According to PBEsol, LiHfRhSn in F-43m has a bulk modulus K of 142 GPa.
According to r2SCAN, cubic HfRh₃B in Pm3̄m, #221 has a length of lattice vector a of 4.096 Å, a theoretical density of 12.03 g cm⁻³ and an average distance from each atom to its closest neighbor of 2.218 Å.
At the PBEsol level, tetragonal Nb₂PdNiZn₂In₂ in P4̄m2, #115 shows a formation enthalpy of -0.03 eV atom⁻¹.
According to SevenNet-0 (machine-learned potential), rhombohedral Ca₂BiTaO₆ in R3̄, #148 has a bulk modulus K of 127 GPa.
According to PBEsol, rhombohedral calcium nitride fluoride in R3̄m, #166 (remark: without LO-TO splitting) has a highest optical phonon frequency at Γ of 480 cm⁻¹.
At the PBEsol level, VAu in P4/nmm (at 16 GPa) shows a calculated energy gap of 0.00 eV.
According to MACE-MPA-0 (machine-learned potential), orthorhombic CaAg₄P₂ in Cmmm, #65 (remark: without LO-TO splitting) has a highest optical phonon frequency at Γ of 358 cm⁻¹.
According to r2SCAN, tetragonal ScCu₂Si₂ in I4/mmm, #139 has a length of lattice vector a of 3.801 Å, a unit cell dimension c of 10.03 Å, a theoretical density of 5.232 g cm⁻³ and an average distance from each atom to its closest neighbor of 2.431 Å.
According to PBEsol, HfZr2CN2 in I4mm has a formation enthalpy of -1.63 eV atom⁻¹.
At the r2SCAN level, tetragonal Mg₃BeN₂O in P4/mmm, #123 shows an electron band mass of 0.28 m_0.
According to r2SCAN, LaPdAl in P-6m2 has a DOS within ~0.2 eV of EF of 0.764 states/eV per atom, a Fermi-surface average of vF of 4.551 10⁵ m/s, a ħω_p (directional average) of 4.532 eV, a ħω_p,ab of 4.737 eV, a bare c-axis plasma frequency ωp,c of 4.089 eV and a ρ × λ (directional average) of 12.69 10⁻¹⁶ Ω m².
According to PET-OMat-S (machine-learned potential), Ca10CuAg in I4/mmm (+2.4% biaxial strain in the (110) plane) has a lowest optical phonon frequency at Γ (imaginary shown as negative) of 41.92 cm⁻¹.
At the r2SCAN level, rhombohedral TeSeO₆ in R3̄, #148 ([0001] axis strained uniaxially by +2.4%) shows a length of lattice vector a of 4.744 Å, a unit cell dimension c of 12.94 Å, a theoretical density of 5.977 g cm⁻³, an average distance from each atom to its closest neighbor of 1.819 Å, a shortest O–neighbor distance in the first coordination shell of 1.802 Å and a longest O bond length in the first coordination shell of 1.938 Å.
According to PET-MAD-S 1.6+D3(BJ) (machine-learned potential), orthorhombic Fr₂CuAgTiSe₄ in C222, #21 has a bulk modulus K of 29 GPa.
According to HSE06, cubic MgNbCuNi in F4̄3m, #216 has a calculated energy gap of 0.00 eV.
At the PBEsol level, monoclinic BaSrBi₂O₂Se₃ in Cm, #8 shows a bulk modulus K of 43 GPa.